Calculated properties

## reaction H2* + I* → HI* + H* on Al/Cu-terminated η2-CuAl(001) (axes b < c < a)
r2SCAN+rVV10//rev-vdW-DF2 results
remark: not checked against measurements
reaction energy with each species adsorbed separately: 1.43 eV

## reaction Zr(CH3)Cp2* → ZrCp2* + CH3* on Al-terminated D023-ZrAl3(110)
harmonic transition-state theory on rev-vdW-DF2 results
remark: this method missed its lab check on barriers
decadic logarithm of the forward rate coefficient in s⁻¹ at 200 °C: 7.8
decadic logarithm of the forward rate coefficient in s⁻¹ at 300 °C: 8.7
decadic logarithm of the forward rate coefficient in s⁻¹ at 400 °C: 9.3
log10 of the reverse rate constant in s⁻¹ at 300 °C, per site at unit coverages: 7.0

## SiH3Cl* → SiH2Cl* + H* elementary reaction on Si-terminated CoSi2 ((111) facet) with 3.4 ethylcyclopentadienyl groups per nm² preadsorbed, 1.49 nm² cell
harmonic transition-state theory on r2SCAN+rVV10//rev-vdW-DF2 results
remark: the same calculation in rev-vdW-DF2 missed its lab check on clean surfaces' barriers; the layer has a lower arrangement that the search missed; DFT didn't follow the whole path
decadic logarithm of the forward rate coefficient in s⁻¹ at 200 °C: -1.6
decadic logarithm of the forward rate coefficient in s⁻¹ at 300 °C: 0.6
decadic logarithm of the forward rate coefficient in s⁻¹ at 400 °C: 2.1
log10(reaction probability per collision from the gas) at 300 °C, site blocking by the layer ignored: -12.2

## Rh(PF3) on Si-terminated MnP-type RhSi(011) (cell axes b < a < c) pre-covered with 12.6 Si/nm², 1.58 nm² cell
optB88-vdW//rev-vdW-DF2 results
remark: the same calculation in rev-vdW-DF2 missed its lab check on clean surfaces; the search may have missed a lower arrangement of the layer
ΔE_form (ref. Rh(s), HF(g), PH3(g), H2(g)): -3.95 eV
ΔΔE_ads vs. clean surface (positive = weaker binding): -1.20 eV